DFT results

PBEsol run on BaPd2 in P6/mmm, No. 191 finished: density = 7.769 g/cm³, mean distance to the nearest neighbour = 2.829 Å, lattice constant a = 4.426 Å, lattice constant c = 4.412 Å, mean distance from the Pd site to its 3 nearest neighbours = 2.555 Å
r2SCAN run on LiSbSe2 in R-3m, No. 166 finished: density = 5.155 g/cm³, mean distance to the nearest neighbour = 2.832 Å, lattice constant a = 4.036 Å, lattice constant c = 19.64 Å, mean distance from the Li site to its 6 nearest neighbours = 2.816 Å
r2SCAN+D3(BJ) run on P8Se3S in Cm, No. 8 finished: density = 3.458 g/cm³, mean distance to the nearest neighbour = 2.245 Å, lattice constant a = 10.53 Å, lattice constant b = 6.693 Å, lattice constant c = 7.656 Å, β of the conventional cell = 113.1 °
r2SCAN run on CaIr2BP in I4mm, No. 107 finished: density = 10.02 g/cm³, mean distance to the nearest neighbour = 2.378 Å, lattice constant a = 3.918 Å, lattice constant c = 10.07 Å, mean distance from the Ir site to its 4 nearest neighbours = 2.255 Å
r2SCAN run on Ba3P2Se8 in R-3m, No. 166 finished: density = 4.781 g/cm³, mean distance to the nearest neighbour = 2.441 Å, lattice constant a = 6.953 Å, lattice constant c = 27.52 Å, mean distance from the Se site to its first shell of neighbours = 2.195 Å
r2SCAN run on TaOs3 in Pm-3m, No. 221 finished: density = 20.95 g/cm³, mean distance to the nearest neighbour = 2.762 Å, lattice constant a = 3.906 Å, mean distance from the Os site to its 12 nearest neighbours = 2.762 Å
HSE06 run on MgY2O4 in Cmce finished: density = 5.183 g/cm³, mean distance to the nearest neighbour = 2.058 Å, lattice constant a = 5.346 Å, lattice constant b = 11.53 Å, lattice constant c = 5.532 Å, mean distance from the Y site to its 8 nearest neighbours = 2.497 Å
PBEsol run on Mn6Ga2SnSi3 in Cmmm, No. 65 finished: density = 7.514 g/cm³, mean distance to the nearest neighbour = 2.459 Å, lattice constant a = 3.838 Å, lattice constant b = 11.60 Å, lattice constant c = 6.670 Å, mean distance from Ga to its 12 nearest neighbours = 2.689 Å
r2SCAN run on HfSnO4 in P2/c finished: density = 7.218 g/cm³, mean distance to the nearest neighbour = 2.049 Å, lattice constant a = 5.638 Å, lattice constant b = 5.637 Å, lattice constant c = 5.962 Å, β of the conventional cell = 118.7 °
r2SCAN run on Nb4C2SiSn in P-6m2 finished: density = 7.557 g/cm³, mean distance to the nearest neighbour = 2.358 Å, lattice constant a = 3.246 Å, lattice constant c = 13.06 Å, mean distance from the Nb site to its 3 nearest neighbours = 2.210 Å
r2SCAN run on CrRh2 in Immm, No. 71 (remark: not the ground state; doubtful) finished: density = 10.98 g/cm³, mean distance to the nearest neighbour = 2.600 Å, lattice constant a = 2.642 Å, lattice constant b = 3.654 Å, lattice constant c = 8.078 Å, mean distance from the Cr site to its 12 nearest neighbours = 2.632 Å
r2SCAN+D3(BJ) run on In2TeSe in Cm, No. 8 finished: density = 5.495 g/cm³, mean distance to the nearest neighbour = 2.699 Å, lattice constant a = 7.221 Å, lattice constant b = 12.49 Å, lattice constant c = 9.055 Å, β of the conventional cell = 104.5 °